Q: What does PBEsol give for a two-dimensional (2D) nanosheet of MoS6W2?
A: The unit-cell edge length a is 3.144 Å, the b-axis lattice constant is 16.34 Å and the thickness t measured between outermost atomic centres is 3.131 Å.